Calculated properties

compound & case & theory & remark & thermochemical reaction threshold ΔE(0 K) [eV] \\
\hline
gas-phase dissociative electron attachment e⁻ + TeMeCl → TeCl⁻ + CH3 & - & ωB97M-V//ωB97X-D3(BJ) & not checked against measurements & -0.09 \\
gas-phase dissociative ionization e⁻ + GaMe2Et → GaMeEt + CH3⁺ + 2 e⁻ & - & PBE0-D3(BJ)//ωB97X-D3(BJ) & not checked against measurements & 13.10 \\
gas-phase dissociative ionization e⁻ + 4-CF3C6H4NH2 → C7H6F2N (SMILES Nc1ccc([C](F)F)cc1) + F⁺ + 2 e⁻ & parent molecule: 4-(trifluoromethyl)aniline & PBE0-D3(BJ)//ωB97X-D3(BJ) & - & 22.34 \\
polar dissociation of H2O2(g) to OH⁺ + OH⁻ by electron collision & parent molecule: hydrogen peroxide & CCSD(T)//ωB97X-D3(BJ) & not checked against measurements & 13.18 \\
the gas-phase ion-pair formation e⁻ + GeCl3(NH2) → GeCl2(NH2)⁺ + Cl⁻ + e⁻ & - & PBE0-D3(BJ)//ωB97X-D3(BJ) & not checked against measurements & 7.99 \\
gas-phase dissociative ionization e⁻ + Si(NHtBu)2 → Si(NHtBu)⁺ + NHtBu + 2 e⁻ & - & B2GP-PLYP-D3(BJ)//ωB97X-D3(BJ) & not checked against measurements & 10.16 \\
gas-phase dissociative electron attachment e⁻ + Te(SiMe3)F → TeF + SiMe3⁻ & - & r2SCAN-D4//ωB97X-D3(BJ) & not checked against measurements & 2.03 \\
gas-phase dissociative ionization e⁻ + SiF3(OSiMe3) → SiF3⁺ + OSiMe3 + 2 e⁻ & - & B2GP-PLYP-D3(BJ)//ωB97X-D3(BJ) & not checked against measurements & 15.42 \\
the gas-phase dissociative electron attachment e⁻ + c-C4H6F2 → C4H6F (SMILES F[C]1CCC1) + F⁻ & parent molecule: 1,1-difluorocyclobutane & PBE0-D3(BJ)//ωB97X-D3(BJ) & not checked against measurements & 1.85 \\
reaction SnFCl2(g) + e⁻ → SnFCl⁺(g) + Cl(g) + 2e⁻ & - & B2GP-PLYP-D3(BJ)//ωB97X-D3(BJ) & not checked against measurements & 12.08 \\
gas-phase dissociative ionization e⁻ + MoCpH2 → MoCpH⁺ + H + 2 e⁻ & - & B2GP-PLYP-D3(BJ)//ωB97X-D3(BJ) & not checked against measurements & 8.99 \\
the gas-phase ion-pair formation e⁻ + Ti(CF3)(OMe)3 → Ti(CF3)(OMe)2⁺ (rearranged) + OCH3⁻ + e⁻ & - & ωB97M-V//ωB97X-D3(BJ) & not checked against measurements & 8.65 \\
reaction CH2Cl(g) + e⁻ → CHCl⁺(g) + H(g) + 2e⁻ & - & B2GP-PLYP-D3(BJ)//ωB97X-D3(BJ) & not checked against measurements & 13.39 \\
gas-phase dissociative electron attachment e⁻ + MoCp2Br2 → MoCp2Br + Br⁻ & - & ωB97M-V//ωB97X-D3(BJ) & not checked against measurements & -0.96 \\
the gas-phase dissociative electron attachment e⁻ + MoCl(NCMe) → MoCl⁻ + MeCN & NCMe: acetonitrile & CCSD(T)//ωB97X-D3(BJ) & not checked against measurements; a ground state's spin is unsure & 0.19 \\
gas-phase ion-pair formation e⁻ + TeMe(SMe) → TeMe⁺ + SMe⁻ + e⁻ & - & CCSD(T)//ωB97X-D3(BJ) & not checked against measurements & 8.65 \\
reaction Ru(PF3)3(g) + e⁻ → Ru(PF3)2⁺(g) + PF3⁻(g) + e⁻ & - & r2SCAN-D4//ωB97X-D3(BJ) & not checked against measurements; a ground state's spin is unsure & 9.15 \\
gas-phase ion-pair formation e⁻ + SiF2(NHtBu) → SiF(NHtBu)⁺ + F⁻ + e⁻ & - & PBE0-D3(BJ)//ωB97X-D3(BJ) & not checked against measurements & 9.82 \\
reaction CF3CH2CHF2(g) + e⁻ → CF3CH2CHF⁺(g) + F(g) + 2e⁻ & parent molecule: 1,1,1,3,3-pentafluoropropane & PBE0-D3(BJ)//ωB97X-D3(BJ) & - & 13.46 \\
gas-phase dissociative ionization e⁻ + GaMe(OH) → Ga(OH)⁺ + CH3 + 2 e⁻ & - & B2GP-PLYP-D3(BJ)//ωB97X-D3(BJ) & not checked against measurements & 10.44 \\
gas-phase dissociative ionization e⁻ + HfCl3(Me-amd) → HfCl2(Me-amd) + Cl⁺ + 2 e⁻ & Me-amd: N,N'-dimethylacetamidinato & ωB97M-V//ωB97X-D3(BJ) & not checked against measurements & 18.23 \\
gas-phase dissociative electron attachment e⁻ + GeMe2F2 → GeMe2F + F⁻ & - & r2SCAN-D4//ωB97X-D3(BJ) & not checked against measurements & 2.36 \\
the gas-phase dissociative ionization e⁻ + NiPr → CH3CHN + CH3⁺ + 2 e⁻ & parent molecule: isopropylnitrene & r2SCAN-D4//ωB97X-D3(BJ) & not checked against measurements & 10.89 \\
Cl⁻ production by DEA to gas-phase ZrOCl2 with ZrOCl as the neutral fragment & - & ωB97M-V//ωB97X-D3(BJ) & not checked against measurements & 1.54 \\
the gas-phase ion-pair formation e⁻ + GeOF → GeO⁺ + F⁻ + e⁻ & - & CCSD(T)//ωB97X-D3(BJ) & not checked against measurements & 10.19 \\
reaction COS(g) + e⁻ → CS⁺(g) + O(g) + 2e⁻ & - & r2SCAN-D4//ωB97X-D3(BJ) & not checked against measurements & 18.50 \\
gas-phase ion-pair formation e⁻ + Ti(NEtMe) → Ti⁻ + NEtMe⁺ (rearranged) + e⁻ & - & PBE0-D3(BJ)//ωB97X-D3(BJ) & not checked against measurements; a ground state's spin is unsure & 7.97 \\
gas-phase ion-pair formation e⁻ + Si(tBu)F2 → SiF2⁻ + tBu⁺ + e⁻ & - & r2SCAN-D4//ωB97X-D3(BJ) & not checked against measurements & 7.75 \\
the gas-phase dissociative electron attachment e⁻ + iPr-amd → (CH3)2CHNC(CH3)N⁻ + iPr & parent molecule: the neutral radical of the N,N'-diisopropylacetamidinato ligand & PBE0-D3(BJ)//ωB97X-D3(BJ) & not checked against measurements & 1.25 \\
the gas-phase dissociative ionization e⁻ + BCl3(thf) → BCl3⁺ + THF + 2 e⁻ & thf: tetrahydrofuran & B2GP-PLYP-D3(BJ)//ωB97X-D3(BJ) & not checked against measurements & 12.16 \\
reaction RhF(NH2)(g) + e⁻ → RhF⁺(g) + NH2⁻(g) + e⁻ & - & PBE0-D3(BJ)//ωB97X-D3(BJ) & not checked against measurements; a ground state's spin is unsure & 11.39 \\
gas-phase dissociative attachment (e + TiCl(OH)2 → OH⁻ + TiCl(OH)) & - & PBE0-D3(BJ)//ωB97X-D3(BJ) & not checked against measurements & 3.34 \\